Compound; Case; Functional; Remark; Result
[Cr(H2O)6]³⁺(aq) + F⁻(aq) ⇌ [CrF(H2O)5]²⁺(aq) + H2O; -; PBE0-D3(BJ)/SMD//B3LYP-D4 with no outer waters; "the same calculation in ωB97M-V/SMD missed its lab check; the method's mean absolute error on like measurements is 8.8 log units"; log10 of the association constant at 25 °C 24.6
conversion of aqueous [Co(H2O)6]²⁺ to [Co(HO2)(H2O)5]⁺ by uptake of HO2⁻ and loss of H2O; ligand, in any protonation state: peroxide; ωB97M-V/SMD//B3LYP-D4 with 12 explicit outer waters; "this method missed its lab check; the method's mean absolute error on like measurements is 1.8 log units"; "log10 of the association constant at 25 °C 5.6; ΔrG⦵(25 °C) -32.2 kJ/mol"